Calculated properties

Crystal  Symmetry  Case  Theory  Remark  Vacuum work function [eV]  measured
Hf2Te3S3  -  V(Te)[0] center (next to 1 S) in a sheet, 32-atom supercell  WC  doubtful  5.03  -
α-tungsten monoboride(110) surface  I4_1/amd  6.6 Å thick layer  r2SCAN+SOC  -  4.62  -
Zr2Ni  I4/mcm  (101) surface, 4.0 Å film  PBE  -  2.87  -
NiSbS  P213  (001) surface, 8.9 Å film  PBE  -  4.57  -
Ta2PdS6  C2/m  2D form, number of layers: 2  PBE  -  5.58  -
ScBN2  C2/m  (001) surface, 14.6 Å film  PBE  -  4.30  -
VNbO4  Imm2  (100) surface, 5.9 Å film  PBEsol  -  4.19  -
W3GeSi5(010) surface  Cm  9.1 Å thick layer  PBEsol  -  4.46  -
alpha-molybdenum diboride(11-20) surface  P6/mmm  9.1 Å thick layer  r2SCAN+SOC  -  5.34  -
delta-AuSn(10-10) surface  -  15.0 Å thick layer  PBE  -  4.17  -
HfMoP2(010) surface  Imm2  5.1 Å thick layer  PBE  -  4.33  -
ScGe2SbSe5  -  Bi(Se) center (next to 6 Ge) in a sheet, 20% Bi-doped  WC  doubtful  4.77  -
Pt2GeSi  -  thin (100)-oriented layer, ≈7-Å-thick layer with the outermost Ge substituted by Sn, indices in the ordered crystal's lattice basis  LDA  -  4.94  -
CoNiGeSi  -  thin (001)-oriented layer, ≈9-Å-thick layer with the outermost Co substituted by Ir, indices in the ordered crystal's lattice basis  r2SCAN  -  4.67  -
Ti  P6/mmm  (10-10) surface, 16.7 Å film  r2SCAN  -  3.61  Ti (hcp, P63/mmc): work function 4.33 eV
TiMoGe2Si2(100) surface  C2  6.3 Å thick layer  PBE  -  4.33  -
TiMo5(100) surface  P2/m  5.5 Å thick layer  PBE  -  3.34  -
Y2Pd2Pb(100) surface  P4/mbm  7.7 Å thick layer  PBEsol  -  3.27  -
TiSnS2TeSe  -  sheet  HSEsol  doubtful: this k-mesh is coarse for a metal  5.70  -
yttrium nickel borocarbide(100) surface  I4/mmm  3.5 Å thick layer  r2SCAN  -  4.37  -
L12 Zr3Al(111) surface  -  10.1 Å thick layer  BLYP  -  3.21  -
VAl(110) surface  P4/mmm  3.8 Å thick layer  PBEsol  -  4.38  -
Hf2TiN3  P-3m1  (10-10) surface, 8.1 Å film  PBEsol  -  4.08  -
ruthenium metal(10-10) surface  -  11.7 Å thick layer  PBEsol  -  4.91  work function 4.6 eV (single crystal, (10-10) face, recommended from several methods)
C49 hafnium disilicide(001) surface  Cmcm  3.7 Å thick layer  PW91  -  4.13  HfSi2 (Cmcm): work function 4.51 eV (298 K)
TaInS2  P-6m2  (11-20) surface, 6.6 Å film  PBE  -  4.23  -
LiNb2O5(010) surface  Pmmn  12.1 Å thick layer  PBE  -  3.35  -
AlCu(11-20) surface  P-6m2  6.9 Å thick layer  LDA  -  4.34  -
LaFePtSi2(100) surface  I-4m2  4.1 Å thick layer  PBE  doubtful  3.84  -
WMoSi4(100) surface  C2/m  12.2 Å thick layer  PBEsol  -  4.49  -
NbAs2  I4/mmm  (110) surface, 7.2 Å film  r2SCAN  -  4.47  -
rock-salt MgSe  Fm-3m  (110) surface, 5.8 Å film  PBEsol  -  4.65  -